DFT results

formula & symmetry & case & functional & Mg migration energy E$_{m}$ (vacancy mechanism) [eV] \\
\hline
Rb2MgO2 & Ibam & ion: Mg, by: vacancy, directions: 1 & r2SCAN (on a learned potential's structures, which DFT didn't relax again where its forces were small, with any size correction from that potential's own relaxations) & 2.63 \\
F3 Mg3 N1 & Pm$\bar{3}$m & ion: Mg, by: vacancy, directions: 1 & r2SCAN (on a learned potential's structures, which DFT didn't relax again where its forces were small, with any size correction from that potential's own relaxations) & 1.27 \\